Computed values

According to MS-B86bl, the Co-Ni-Cd compound CoNi2Cd [P4/mmm] has a heat of formation of 0.12 eV/atom.

According to r2SCAN, Fe3Al2Si (iron aluminum silicide) [P-3m1] has a heat of formation of -0.22 eV/atom.

At the r²SCAN+D3(BJ) level, C11H15AuCl2N2O2 [P1] shows a heat of formation of -0.26 eV/atom.

At the PET-OMAD-S (machine-learned potential) level, ScSH [P-6m2] shows a heat of formation of -1.51 eV/atom.